{"formula": "N vacancy with added 2 F near the interface of Al2O3 on GaN(0001)", "case": "interface 1 (Al2O3 on Ga-polar GaN(0001)), 1.5 Å into the GaN", "xc": "r2SCAN", "remark": "one site in one model; the defect moves or rebonds away from this site; includes a wider rearrangement of the stack; not checked against measurements", "binding energy (positive if bound) relative to 2 separate atoms of interstitial F 5.1 Å into the GaN (Fermi level at the VBM of GaN) [eV]": 7.19, "binding energy (positive if bound) relative to 2 separate atoms of interstitial F 5.1 Å into the GaN (Fermi level at mid-gap of GaN) [eV]": 7.26, "binding energy (positive if bound) relative to 2 separate atoms of interstitial F 5.1 Å into the GaN (Fermi level at the CBM of GaN) [eV]": 4.90}